Computed values

Formula, Method, Current spin polarization P along the most favorable direction (DFT-PBE) [%], Highest magnetic moment on any atomic site at the PBE level [μB]
rhombohedral LaCuO3, "PBE, unrelaxed", 0.0, 0.00